[revPBE+D3(BJ)] Al1 Ga2 In3 N6 [No. 157]: calculated electronic band gap = 0.66 eV
[PBE] Bi5 Ga1 In4 [No. 160]: volumetric mass density = 6.719 g/cm^3, average nearest-neighbor distance = 2.914 Å, cell length a = 4.792 Å, c lattice constant = 58.69 Å, average distance from the Bi site to its 4 nearest neighbors = 2.935 Å